DFT results

ωB97X-D3(BJ) gives the reactant complex of the gas-phase ligand exchange InF3 + Ga(CH3)3 → In(CH3)F2 + Ga(CH3)2F (singlet) a distance between the In and F atoms whose bond is broken in the reaction of 1.95 angstrom, an In-F Mayer bond order (bond broken by the reaction) of 0.82, a distance between the Ga and C atoms whose bond is broken in the reaction of 2.02 angstrom, a Ga-C Mayer bond order (bond broken by the reaction) of 0.85, an In-C internuclear distance for the bond formed in going from reactants to products of 2.47 angstrom and a Mayer bond order for the indium–carbon bond established in the course of the reaction of 0.40.
DD-PBE0 on HSE06 geometries gives P on Si's site next to P on Si's site in Si2N2O (Cmc21) (charge -1, spin 1/2, about C1 symmetry, nucleus: Si with 1 O at 1.62 Å and 3 N at 1.71 to 1.74 Å, 2.63 Å from the atom with the most spin) (remark: this charge is never the stable one) a local spin population from Voronoi analysis of 0.017 electrons.
optB88-vdW//rev-vdW-DF2 gives the dissociation of adsorbed (CH3)2NNH2 into adsorbed CH3N(CH2)NH2 and H on Mo(110) with 2.3 preadsorbed Cp ligands per nm² (1.75 nm² surface supercell) (remark: the same calculation in rev-vdW-DF2 missed its lab check on clean surfaces' barriers) an energy barrier for the surface reaction from the adsorbed initial state of 0.55 eV.
LAK on r²SCAN geometries predicts that an O atom (bonded to 3 Ga at 1.85 to 2.03 Å) in amorphous-phase Ga2O3 (pristine structure from quench run 6) (remark: such values missed their lab check; a learned potential made the glass) has a C_Q (e²qQ/h) of ¹⁷O of 3.55 MHz.